## SrIrAl4Si2 [#123]
GGA-PBEsol results
K0: 98 GPa

## ScMoN3 [#26]
r²SCAN results
remark: without LO-TO splitting
highest optical phonon frequency at Γ: 914 cm-1

## In2Al5As6Sb [#160]
vdW-DF3-opt2 results
theoretical electronic band gap: 0.00 eV

## BaIrCl6 [#166]
r2SCAN+SOC results
magnetic moment per atom: 0.09 μB per atom

## Nb3Au [#223]
GGA-PBEsol results
remark: without LO-TO splitting
highest optical phonon frequency at Γ: 230 cm-1

## MgAg2SnS4 [I-42m]
HSE06 results
theoretical minimum direct energy gap: 1.637 eV

## Na2PbI4 [#65]
GGA-PBEsol results
electron effective mass m*: 0.43 m0

## Cd2Zn2S3Se [#38]
HSE06 results
theoretical electronic band gap: 2.11 eV

## NbVAl [#74]
rev-vdW-DF2 results
density of electronic states g(E) within roughly 0.4 eV on either side of the Fermi level: 0.903 states/eV per atom

## K2LiAlH6 [Fm-3m], -0.8% biaxial strain in the (001) plane
PET-OMat-S (machine-learned potential) results
V/N: 11.9 Å³/atom

## BaB2SiTe6 [P1], on the lattice of BaB2SiSe6
HSE06 results
remark: without LO-TO splitting
highest optical phonon frequency at Γ: 656 cm-1

## BaHfRuAs2 [I-4m2]
GGA-PBEsol results
ΔEf: -0.85 eV/atom

## RuCu2Al2 [P3m1]
GGA-PBEsol results
lowest ω_opt(Γ) (< 0 if imaginary): 134.8 cm-1

## TiAuAl [P-6m2]
HSE06 results
density of electronic states g(E) within roughly 0.2 eV on either side of the Fermi level: 0.436 states/eV per atom
Fermi velocity averaged over the Fermi surface: 4.872 10⁵ m/s
modulus of rigidity (Hill average): 68.59 GPa
modulus of elasticity (Hill average): 177.5 GPa
C11: 256.5 GPa
C12: 116.5 GPa

## Cs2ThBr2Cl3I [#42]
r2SCAN+D3(BJ) results
ΔEf: -2.34 eV/atom

## Hf4O [#221]
r²SCAN results
mass per unit volume: 13.37 g/cc
mean nearest-neighbour distance: 2.432 angstrom
unit-cell edge length a: 4.492 angstrom
mean distance between the oxygen site and the 6 closest atoms: 2.246 angstrom

## SiGe3S4Se4 [#1]
PET-OMAD-S+D3(BJ) (machine-learned potential) results
V/N: 22.9 Å³/atom

## Hf2SnPtSe8 [P2/m]
HSE06+D3(BJ) results
V/N: 23.3 Å³/atom

## MgNi [#123]
LDA results
V/N: 13.0 Å³/atom

## YRhIn2 [#63], (100) biaxial strain, ε = +1.6%
CHGNet 0.3.0 (machine-learned potential) results
strain energy per atom: 0.890 meV/atom
direction-averaged in-plane stress σip (positive for tension): 0.386 GPa

## ZnSc2GeN4 [#82]
r²SCAN results
lowest ω_opt(Γ) (< 0 if imaginary): 176.9 cm-1

## iron trialuminide [#136], using the FeIn3 cell parameters
GGA-PBEsol results
lowest ω_opt(Γ) (< 0 if imaginary): 91.23 cm-1

## GaAl3N3As [#8]
MVS results
density of electronic states g(E) within roughly 0.2 eV on either side of the Fermi level: 0.054 states/eV per atom

## La3O4Br [P4/mmm]
SG4 results
theoretical minimum direct energy gap: 3.057 eV